DFT results

Crystal & System & Method & Remark & Lattice constant a [Å] & Lattice constant c [Å] \\
\hline
Mg/Ti co-substituted wurtzite AlN with cation-site fractions of 16.7% Mg and 16.7% Ti & (0001) film at 0% biaxial strain, one quasi-random Al32Mg8Ti8N48 cell & r²SCAN+rVV10 & not checked against measurements & 3.186 & 5.005 \\